Compound, Space group, Case, Theory, Remark, Result
BaFGaGe, P4/nmm, -, SG4, doubtful, density of states within about 0.2 eV of the Fermi energy 0.104 states/eV per atom
CdPbAs2, Ama2, -, HSE06 hybrid DFT, -, calculated E_gap 0.0 eV
C8H8N2O2, C2/c, under 3 GPa pressure, PBEsol+D3(BJ), doubtful, hole conductivity effective mass (directional harmonic mean) 2.500 mₑ
Ir2CoNiAl4, P4mm, -, LAK, -, calculated E_gap 0.0 eV
N2SrZr, I-42d, -, PET-MAD-S 1.6 (machine-learned potential), -, formation energy from the elements -1.5 eV per atom
AlWZr2, P4/mmm, -, DFT (PBEsol), -, lowest zone-center optical phonon frequency (negative if imaginary) 135.7 1/cm
thortveitite-type scandium digermanate, C2/m, -, DFT (PBEsol), -, median ħω of optical transitions 8.471 eV
MgSe2Te3Zn4, R3m, -, DFT (PBEsol), -, hole conductivity effective mass (directional harmonic mean) 0.228 mₑ
PbZnSn2SeS3, Cm, -, PET-OMat-S (machine-learned potential), doubtful: it relaxed to a cell whose proportions differ from the given one's by over 8%, lowest zone-center optical phonon frequency (negative if imaginary) 34.54 1/cm
Au5Cr, C2/m, -, BEEF-vdW, doubtful: it includes the strain energy of another functional's geometry, formation energy from the elements 0.1 eV per atom
Pb4S3Sn2Te3, P3m1, -, HSE06 hybrid DFT, -, calculated E_gap 0.5 eV
C2CoU2, I4/mmm, -, r2SCAN meta-GGA, -, mean atomic volume 14 Å3/atom
BaO3Pd, P63/mmc, -, vdW-DF3-opt2, without LO-TO splitting, top zone-centre optical mode 581 1/cm
TaMnNi2, P4/mmm, -, DFT (PBEsol), -, total magnetic moment per atom 0.4 Bohr magnetons per atom
Y2InGaC2O2, P3m1, -, DD-r2SCANH, -, calculated Eg^dir 2.539 eV
CoCu4Ni3, P-4m2, -, DFT (PBEsol), -, total magnetic moment per atom 0.3 Bohr magnetons per atom
CuF6Hf, P-3, -, optB88-vdW, -, maximum atom-resolved spin moment 0.857 μ_B
Sb4As2SeS2, P1, Cm order, PET-OMAD-S (machine-learned potential), -, mean atomic volume 27 Å3/atom
CSi4Sn3, Pmm2, "(001) biaxial strain, ε = -1%", r2SCAN meta-GGA, -, mean atomic volume 22 Å3/atom
Bi2CeCoNi, P4/nmm, -, DFT (PBEsol), -, formation energy from the elements -0.2 eV per atom
MgO4V2, Cmcm, FM spin arrangement, DFT (PBEsol), -, formation energy from the elements -2.4 eV per atom
Pb3Cd2S5, C2/m, -, N12, -, conduction-band effective mass 0.34 mₑ
C26H12F2N2O4, P21/c, -, DFT-LDA, -, calculated Eg^dir 1.585 eV
BiErZr, P4/nmm, under 1.5 GPa pressure, DFT (PBEsol), -, mean atomic volume 26 Å3/atom